DFT results

[RPBE//r2SCAN+rVV10] Si(110) surface with each topmost Si atom bonded to one H atom, etch step (*Si)(*SiH)2SiH + NH3(g) → (*Si)(*SiH)SiH(NH2) + *SiH2 (NH3 breaking the Si-Si chain bond), cell area 1.25 nm² (remark: not checked against measurements): energy change on adsorption of the intact reactant (negative if bound) = 0.06 eV, ΔE_rxn from isolated reactants to product = 1.22 eV
[rev-vdW-DF2//r2SCAN+rVV10] α-cristobalite SiO2(101) with 4.9 single silanols per nm², reaction O-SiMe3* + H2O → O-H* + SiMe3(OH) (inhibitor's displacement; following O-H* + SiMe3(NMe2) → O-SiMe3* + HNMe2; the grafted Si is bonded to one O of the surface), 1.63 nm² cell (remark: not checked against measurements): energy of adsorption before reaction, with negative values for bound states = -0.63 eV, energy change on going from the separated reactants to the separated products = 0.46 eV, energy change from separated reactants to products still adsorbed on the surface = -0.39 eV, product desorption energy = 0.85 eV